Calculated properties

formula & symmetry & case & method & remark & result \\
\hline
ordered Hf$_{0.5}$Zr$_{0.5}$O$_{2}$ & Cmmm & interstitial Mn atom & HSE06 & a lower state may be missing; less sure for a partly filled d or f shell; a charge may not be stable; the host's gap may be too narrow; this method missed its lab check & transition level above valence band (0/-3) 5.07 eV; transition level below conduction band (0/-3) 0.29 eV \\
CaF2 & Fm-3m & Re on Ca's site & G0W0 from r2SCAN + r2SCAN relaxation energies & spin-orbit coupling matters here, and is left out; less sure for a partly filled d or f shell; the host's gap may be too narrow; not converged with the cell's size; not checked against measurements & transition level above valence band (+2/+1) 5.93 eV \\
4H-silicon carbide & - & As atom occupying a Si lattice site neighboring a S atom occupying a C lattice site, in its lowest form at each charge & HSE06 & the pair may not be bound; its two charges lie on unlike sites or axes; not checked against measurements & transition level above valence band (+3/+2) 1.33 eV; pressure coefficient of the transition level's height above the valence band (+3/+2) 9 meV/GPa; pressure coefficient of the transition level's depth below the conduction band (+3/+2) -7 meV/GPa \\
ferroelectric lithium niobate & - & Pt atom occupying a Nb lattice site & r2SCAN with HSE06 band edges & spin-orbit coupling matters here, and is left out; less sure for a partly filled d or f shell; a charge may not be stable; the host's gap is unsure & transition level above valence band (-1/-2) 3.99 eV; transition level below conduction band (-1/-2) 1.04 eV; transition level above valence band (-2/-3) 4.12 eV; transition level below conduction band (-2/-3) 0.91 eV \\
Zr_W+V_Se defect complex in free-standing 2H-WSe$_{2}$ single layer & - & - & dielectric-dependent range-separated hybrid r2SCAN & a charge is only barely stable; such values missed their lab check & transition level above valence band (+1/0) 0.14 eV; transition level below conduction band (+1/0) 2.44 eV; transition level relative to the vacuum level (+1/0) -5.63 eV \\
InAl3P4 & P-43m & Co on In's site, an ordered alloy & HSE06 & less sure for a partly filled d or f shell; a charge may not be stable; the host's gap may be too narrow; this method missed its lab check & transition level above valence band (+1/0) 0.06 eV; transition level below conduction band (+1/0) 2.34 eV \\
orthorhombic antimony selenide & Pnma & B atom occupying a Se lattice site, on the 4c site with 5 Sb neighbours at a mean 3.00 Å & DD-RSH-CAM & an unsure finite-size correction & transition level above valence band (+5/+3) 0.33 eV; transition level below conduction band (+5/+3) 1.05 eV \\
monoclinic HfO2 & P21/c & C on O's site next to La on Hf's site, on the O site with 4 Hf neighbours at a mean 2.20 Å, net spin 0 μB at charge -1 and 1 μB at charge -2, in a metastable form at charge -1 & DD-r2SCAN & a lower electronic state was found & transition level above valence band (-1/-2) 2.99 eV; transition level below conduction band (-1/-2) 3.59 eV \\
α-Al2O3 & R-3c & Ca on Al's site next to Ge on Al's site, in its lowest form at each charge & r2SCAN & one charge would lose its carrier to a band; not checked against measurements & transition level above valence band (+2/+1) -0.21 eV; pressure coefficient of the transition level's height above the valence band (+2/+1) -9 meV/GPa; pressure coefficient of the transition level's depth below the conduction band (+2/+1) 58 meV/GPa \\
bixbyite In2O3 & Ia-3 & N on O's site next to a vacancy of In, on the In site with 6 O neighbours at a mean 2.19 Å, net spin 0 μB at charge +2 and 1 μB at charge +1 & HISS & it has rearranged away from the named sites; one charge is never the lowest (negative U); this method missed its lab check & transition level above valence band (+2/+1) 2.83 eV; transition level below conduction band (+2/+1) 0.72 eV \\
ordered Sc$_{0.125}$Al$_{0.875}$N & Cm & interstitial P atom, an ordered alloy & HSE06 & a lower state may be missing; not converged with the cell's size; the host's gap may be too narrow; this method missed its lab check & transition level above valence band (0/-1) 3.22 eV; transition level below conduction band (0/-1) 2.13 eV \\
interstitial Ag in amorphous Zr$_{2}$Al$_{2}$O$_{7}$ & - & mean over cells' lowest sites & DD-PBE0 on r2SCAN geometries & not checked against measurements; a learned potential made the glass & transition level above valence band (+2/+1) 1.55 eV \\
periclase (magnesium oxide) & - & Mn atom occupying a Mg lattice site, net spin 4 μB at charge +1 and 5 μB at charge 0 & HISS & this method missed its lab check & transition level above valence band (+1/0) 3.04 eV; transition level below conduction band (+1/0) 4.77 eV \\
zincite (zinc oxide) & - & P atom occupying an O lattice site & HSE06 & the host's gap may be too narrow; not checked against measurements & transition level above valence band (+3/0) 1.63 eV; transition level below conduction band (+3/0) 0.91 eV \\
cubic aluminum arsenide & - & Al vacancy defect, net spin 2 μB at charge -1 and 1 μB at charge -2 & r2SCAN & the spin is unsure; this method missed its lab check & transition level above valence band (-1/-2) 0.87 eV; transition level below conduction band (-1/-2) 0.94 eV \\
C on Se's site beside a vacancy of Se across the layer in free-standing monolayer 2H-MoSe2 & - & - & rev-vdW-DF2 & such values missed their lab check & transition level above valence band (-1/-2) 2.21 eV; transition level below conduction band (-1/-2) -0.71 eV; transition level relative to the vacuum level (-1/-2) -3.33 eV \\